formula  system  theory  remark  reaction enthalpy ΔH at T = 298 K [eV]
the reaction Ru(acac)2(CO)2(g) + 6 H2O(g) → Ru(s) + 12 CO(g) + 13 H2(g)  acac: acetylacetonate  CCSD(T) with measured sublimation enthalpies  -  12.43
reaction RhCp(CO)2(g) + 17/6 H2(g) → Rh(s) + 2/3 CpH(g) + 2 CO(g) + 5/3 CH4(g)  -  CCSD(T) with measured sublimation enthalpies  -  -1.05
reaction Ir(cod)Cp(g) + 1/2 chd(g) → Ir(s) + cod(g) + 1/2 C6H6(g) + CpH(g)  chd: 1,3-cyclohexadiene, cod: 1,5-cyclooctadiene  CCSD(T) with measured sublimation enthalpies  -  0.29
reaction MoOF4(g) + 3 CH3CH2OH(g) → Mo(s) + 3 CH3CHO(g) + H2O(g) + 4 HF(g)  -  ωB97M(2) with measured sublimation enthalpies  the same calculation in ωB97M-V missed its lab check  2.39
reaction Mo((CH3)3CN)2(N(CH3)2)2(g) + 2 SiH4(g) → MoSi2(s) + (CH3)3CNH2(g) + CH3C(CH2)CH3(g) + 2 CH3NCH2(g) + 3 H2(g) + NH3(g)  -  ωB97M(2) with measured sublimation enthalpies and rev-vdW-DF2's formation energy of the solid  the same calculation in ωB97M-V missed its lab check  -0.87